DFT (PBE) gives the (100) surface of Ti2SiGe (C2/m) (6.6 Å film) a γ_surf of 1.01 J/m².